{"formula": "tetragonal RbNa₂AsO₄", "sg": "I4̄2m", "xc": "DFT-r2SCAN", "hole mass (in the ab plane) [m_e]": 5.5, "hole mass (along c) [m_e]": 14}
{"formula": "orthorhombic BaEr₂Se₄", "sg": "Pnma", "xc": "r2SCAN+rVV10", "hole mass (along a) [m_e]": 0.34, "hole mass (along c) [m_e]": 1.4, "hole mass (along b) [m_e]": 2.0}
{"formula": "orthorhombic germylpotassium (KGeH₃)", "sg": "Pnma", "xc": "DFT-r2SCAN", "hole mass (along c) [m_e]": 0.97, "hole mass (along b) [m_e]": 2.7, "hole mass (along a) [m_e]": 21}
{"formula": "monoclinic Li₂AgP₂O₇", "sg": "C2/c", "xc": "DFT-r2SCAN", "hole mass (along b) [m_e]": 19, "hole mass (at 20° from a) [m_e]": 19, "hole mass (at 20° from the normal to the ab plane) [m_e]": 25}
{"formula": "LiTlI4", "sg": "I-4", "xc": "r2SCAN+rVV10", "hole mass (in the ab plane) [m_e]": 1.6, "hole mass (along c) [m_e]": 1.4}
{"formula": "hexagonal KNbSe₂", "sg": "P6₃/mmc", "xc": "DFT-r2SCAN", "hole mass (in the ab plane) [m_e]": 0.79, "hole mass (along c) [m_e]": 0.45}
{"formula": "C16H14Br2CuN2O4", "sg": "C2/c", "xc": "r2SCAN+rVV10", "hole mass (along b) [m_e]": 1.1, "hole mass (at 2° from [101]) [m_e]": 39}
{"formula": "monoclinic FeScF₅", "sg": "P2₁/c", "xc": "r2SCAN+U", "hole mass (along c) [m_e]": 22}
{"formula": "trigonal RbAgTiF₆", "sg": "P312", "xc": "DFT-r2SCAN", "hole mass (in the ab plane) [m_e]": 26}
{"formula": "C4H10ClNO3", "sg": "P21", "xc": "r2SCAN+rVV10", "hole mass (along b) [m_e]": 22}
{"formula": "CsAlW2O8", "sg": "P-3m1", "xc": "DFT-r2SCAN", "hole mass (in the ab plane) [m_e]": 2.6, "hole mass (along c) [m_e]": 12}
{"formula": "monoclinic CaCoP₂O₇", "sg": "P2₁/c", "xc": "r2SCAN+U", "hole mass (at 5° from a) [m_e]": 13}
{"formula": "C8H8O3", "sg": "P-1", "xc": "r2SCAN+rVV10", "hole mass (at 5° from a) [m_e]": 1.3, "hole mass (at 5° from b) [m_e]": 5.3}
{"formula": "orthorhombic CaGd₂O₄", "sg": "Cmcm", "xc": "DFT-r2SCAN", "hole mass (along c) [m_e]": 0.85, "hole mass (along a) [m_e]": 10, "hole mass (along b) [m_e]": 14}
{"formula": "triclinic Li₂C₂O₂N₈·4H₂O", "sg": "P1̄", "xc": "r2SCAN+rVV10", "hole mass (at 13° from a) [m_e]": 3.1, "hole mass (at 18° from [110]) [m_e]": 4.9, "hole mass (at 13° from the normal to the ab plane) [m_e]": 17}
{"formula": "orthorhombic TbPS", "sg": "Pnma", "xc": "DFT-r2SCAN", "hole mass (along a) [m_e]": 1.1, "hole mass (along b) [m_e]": 1.3, "hole mass (along c) [m_e]": 1.5}
{"formula": "monoclinic SrFeP₂O₇", "sg": "P2₁/c", "xc": "r2SCAN+U", "hole mass (at 4° from the normal to the bc plane) [m_e]": 21}
{"formula": "monoclinic Fr₂NbF₆", "sg": "C2/m", "xc": "DFT-r2SCAN", "hole mass (along b) [m_e]": 19}
{"formula": "SnON", "sg": "C2/m", "xc": "r2SCAN+rVV10", "hole mass (along b) [m_e]": 0.42, "hole mass (at 16° from [10−1]) [m_e]": 2.9, "hole mass (at 19° from [101]) [m_e]": 3.4}
{"formula": "trigonal AsTeCl", "sg": "P3m1", "xc": "r2SCAN+rVV10", "hole mass (in the ab plane) [m_e]": 1.0, "hole mass (along c) [m_e]": 0.63}
{"formula": "Pb4La2O7", "sg": "P-1", "xc": "r2SCAN+rVV10", "hole mass (at 11° from [101]) [m_e]": 1.3, "hole mass (at 16° from the normal to the ac plane) [m_e]": 2.6, "hole mass (at 16° from [10−1]) [m_e]": 4.5}
{"formula": "monoclinic K₂SnAsH", "sg": "P2₁/m", "xc": "r2SCAN+rVV10", "hole mass (along c) [m_e]": 0.29, "hole mass (normal to the bc plane) [m_e]": 1.4, "hole mass (along b) [m_e]": 1.7}
{"formula": "monoclinic CuMn₄O₈", "sg": "C2/m", "xc": "r2SCAN+U", "hole mass (at 13° from the normal to the ab plane) [m_e]": 1.3, "hole mass (along b) [m_e]": 3.2, "hole mass (at 13° from a) [m_e]": 5.3}
{"formula": "orthorhombic zinc indate (ZnIn₂O₄)", "sg": "Pnma", "xc": "DFT-r2SCAN", "hole mass (along c) [m_e]": 1.2, "hole mass (along a) [m_e]": 1.7, "hole mass (along b) [m_e]": 6.6}